DFT results

Within WC, the (110) surface of chalcopyrite MgSiAs2 (space group I-42d) (10.5 Å film) is found to have an IP of 5.09 eV.
Within DFT (r2SCAN), Ba on the K site in perovskite potassium magnesium hydride (1-in-8 replacement) is found to have a length of lattice vector a of 4.030 Å, a mean dopant–neighbour distance over the 12 closest atoms of 2.780 Å and a relative change in mean atomic volume of 3.421 %.